GeSnI₄, 2D sheet / DFT (LDA) / ionization potential (IP): 6.08 eV
ScInN2 (P3m1), (11-20) surface, 8.9 Å film / DFT (PBE) / ionization potential (IP): 4.59 eV
quicklime, slab model of the (001) surface, about 14 Å thick / DFT (PBEsol) / ionization potential (IP): 4.12 eV
trigonal WSSe (P3m1), 2D sheet, 4 layers / HSE03 (remark: doubtful) / ionization potential (IP): 3.38 eV
chalcopyrite lithium indium telluride (110) surface, 11.5 Å film / HSE06@PBE / ionization potential (IP): 6.09 eV
α-cristobalite silica (001) surface, 6.9 Å film / DFT (LDA) / ionization potential (IP): 8.15 eV [experiment: SiO2 (amorphous): ionisation energy = 9.4 eV]
trigonal YAlInN₃ (112̄0) surface (P3m1), 4.8 Å film / DFT (PBEsol) / ionization potential (IP): 3.82 eV
monoclinic Hf₂S₃Se (Cm), 2D sheet, 3 layers / PBEsol+D3(BJ) / ionization potential (IP): 5.78 eV
zinc-blende indium antimonide (110) surface (F4̄3m), 11.7 Å film / DFT (LDA) / ionization potential (IP): 4.75 eV [experiment: ionisation energy = 4.77 eV (single crystal, (110) face, photoelectric threshold)]
chlorargyrite (silver chloride), (001) surface plane, 13.6 Å film / TPSS / ionization potential (IP): 5.37 eV [experiment: AgCl (Fm-3m): ionisation energy = 7.55 eV (UPS)]
rock-salt zinc oxide (001) surface, 8.5 Å film / DFT (PBEsol) / ionization potential (IP): 5.19 eV [experiment: ZnO (P63mc): ionisation energy = 7.4 eV]
In3Se2S (Cm), sheet, 2 layers / PBEsol+D3 / ionization potential (IP): 5.67 eV
rock-salt calcium telluride (110) surface, 8.9 Å film / PBE+D3(BJ) / ionization potential (IP): 4.43 eV
berndtite (tin disulfide) (P3̄m1), 2D sheet, 1 layer / PBE0@PBE / ionization potential (IP): 7.75 eV [experiment: SnS2 (P-3m1): ionisation energy = 6.54 eV]
orthorhombic SnGeO₄ (100) surface (Cmmm), 12.9 Å film / DFT (PBEsol) / ionization potential (IP): 8.00 eV
ZrSnS₄, 2D sheet / DFT (PBEsol) / ionization potential (IP): 6.58 eV